orthorhombic GeOTh (Pmmm) / r²SCAN / bulk elastic modulus: 117 GPa
orthorhombic zinc tantalum nitride Zn₂TaN₃ (Cmc2₁) / r²SCAN / bulk elastic modulus: 157 GPa
β-manganese(IV) oxide / r2SCAN+U / bulk elastic modulus: 250 GPa; vs experimental value: bulk modulus 260 GPa (pyrolusite, isothermal)
rhombohedral zirconium rhodium boride Zr₂RhB₅ (R3̄m) / r²SCAN / bulk elastic modulus: 241 GPa
monoclinic dirubidium tungstate (Rb₂WO₄) (C2/m) / r²SCAN / bulk elastic modulus: 29 GPa
tetragonal AsMg₃O₁₆S₃Sc (P4̄m2) / r²SCAN / bulk elastic modulus: 114 GPa
Ti3C2As (P63/mmc) / GGA-PBEsol / bulk elastic modulus: 202 GPa
rhombohedral cadmium scandium oxide CdScO₂ (R3̄m) / r²SCAN / bulk elastic modulus: 122 GPa
wurtz-stannite CdCu₂Se₄Si / r²SCAN / bulk elastic modulus: 66 GPa
orthorhombic LiNiBi intermetallic (Pnma) / r2SCAN+rVV10 / bulk elastic modulus: 56 GPa
hexagonal Pt₃Tl₂Ga intermetallic (P6/mmm) / r²SCAN / bulk elastic modulus: 110 GPa
BaLaZn3 (Cmcm) / r2SCAN+rVV10 / bulk elastic modulus: 22 GPa
ilmenite sodium metaniobate / r²SCAN / bulk elastic modulus: 87 GPa; vs experimental value: NaNbO3 (Pbcm): bulk modulus 157.5 GPa (298 K)
tetragonal Ca₂ClKSb₂Te₂Y₂Zr (P4/nmm) / DFT-LDA / bulk elastic modulus: 51 GPa
La10Mg4Sn5O30 (P-1) / r²SCAN / bulk elastic modulus: 116 GPa
triclinic Ge₂S₁₆Se₁₃W₈ (P1̄) / r2SCAN+rVV10 / bulk elastic modulus: 38 GPa